- GaNbO₄ in P2/c, #13: r²SCAN strongest infrared line 586 cm-1, strongest infrared line's intensity 1567 km/mol, total infrared intensity 7812 km/mol, highest polar longitudinal frequency 834 cm-1